Computed values

[r2SCAN meta-GGA] CrHf5 [P4/mmm]: DOS within ~0.2 eV of E_F = 1.154 states/eV per atom, spin polarisation of the electronic states near the Fermi level = -20.06 %, largest local spin magnetic moment μ_spin = 2.644 Bohr magnetons
[HISS] CoPdSi2 [Pmc21]: DOS within ~0.2 eV of E_F = 0.121 states/eV per atom